Calculations on Ba2TiTaO6 (space group P4/mmm) with SCAN (remark: doubtful: it includes the strain energy of another functional's geometry) yield a formation energy of -3.37 eV per atom. With LDA, we obtain for ReS₄Sn (space group P-6m2, No. 187) a volume of 18.9 Å³ per atom.